Q: What does r²SCAN give for BaSr3O4 [Amm2] (remark: doubtful: the cell and its end members may not have kept one structure)?
A: The ΔE_mix vs. P42/mnm BaO and P42/mnm SrO is 8.011 meV atom⁻¹.

Task: estimate the HSE06 result for ordered Ba₀.₇₅Sr₀.₂₅O [Amm2, no. 38] (remark: doubtful: the cell and its end members may not have kept one structure).
Answer: ΔE_mix vs. P42/mnm BaO and P42/mnm SrO 7.262 meV atom⁻¹